Experiment gives Ta2O5 (phase not stated) an electron affinity of 3.3 eV.
Task: estimate the r2SCAN result for the (001) surface of B-tantalum pentoxide (C2/c) (slab thickness = 13.4 Å).
Answer: electron affinity χ 5.7 eV

Task: estimate the LDA result for a neutral Ti vacancy (Vac_{Ti}) in VTi2O6 (P42/mnm) (36-atom supercell, referenced to the pure elements) (remark: doubtful: it includes the strain energy of another functional's geometry).
Answer: defect formation energy 7.4 eV

Task: estimate the HSE12s result for Al2AgV (P4/mmm).
Answer: mean density of states in a window of roughly ±0.2 eV centred on E_F 0.231 states/eV per atom and mean magnitude of the group velocity on the Fermi surface 4.173 10⁵ m/s

Task: estimate the r2SCAN result for the (110) surface of Y5NiSe4 (I4/m) (12.6 Å film).
Answer: mean density of states in a window of roughly ±0.2 eV centred on E_F 0.722 states/eV per atom